r2SCAN + SOC predicts that Na2MnCr2Se6 (C2/m) has a local orbital moment on Mn with [0.57 0 1] as the spin quantisation axis of 0.029 μ_B, a local orbital moment on Cr with [0.57 0 1] as the spin quantisation axis of 0.002 μ_B and an orbital magnetic moment of chromium with spins along the b axis of -0.003 μ_B.